Simulation summary

compound & functional & remark & activation energy from the adsorbed reactant [eV] \\
\hline
elementary step CH2CHCH* + * → CHCHCH* + H* on Cu(111) & r2SCAN+rVV10//rev-vdW-DF2 & the same calculation in rev-vdW-DF2 missed its lab check & 1.02 \\